Simulation summary

ωB97M-V/SMD//B3LYP-D4 run on the transition state in the aqueous cleavage of the Al-N bond of Al(NH2)2(NH3)-NHAl(NH2)2(NH3) (a cluster model of AlN) by HCl, 3 further explicit waters, etchant at 1 mol/L, its parts already together, direct path with no adduct; at this point: Al-Cl forms and Al-N breaks finished: Wiberg index of the scissile Al–N bond to the leaving group = 0.13, central Al atomic charge (IAO) = 1.29 e, IAO atomic charge on the departing N atom = -1.05 e, WBI of the forming Al–Cl bond = 0.53